Calculated properties

When the reaction O-SiHMe(OEt)* + O3 → O-SiMe(OEt)(OOOH)* (oxidant's insertion; following O-H* + SiHMe(OEt)2 → O-SiHMe(OEt)* + EtOH; the grafted Si is bonded to one O of the surface) on OH-terminated α-cristobalite SiO2(101), 4.9 single SiOH/nm² (1.63 nm² simulation cell) is calculated with r²SCAN+rVV10, the TS distance between the Si and O atoms that become bonded is 3.92 Å, the TS distance between the H and O atoms that become bonded is 1.50 Å, the transition-state interatomic distance of the Si–H bond broken in the reaction is 1.60 Å and the ν_i(TS), lower bound is 170 cm-1.